Computed values

compound  symmetry  system  theory  ρph(300 K) from r2SCAN with any SOC correction [μΩ cm]  ρph(300 K) along the most conductive axis [μΩ cm]  electrical resistivity anisotropy ratio (max/min)  r2SCAN electron mean free path at 300 K, including any spin-orbit correction [nm]  electron transport relaxation time τtr at 300 K (Drude model, r2SCAN, incl. any SOC correction) [fs]  electrical resistivity of a square nanowire 8 nm wide at 300 K (r2SCAN, with any SOC correction) [μΩ cm]
Hf3ZrBN3  R3m, No. 160  spin-orbit: if heavy  the Boltzmann equation for a metal (on r2SCAN's electron-phonon coupling, with PBEsol's spin-orbit correction)  31.63  29.43  1.26  5.8  6.4  46.6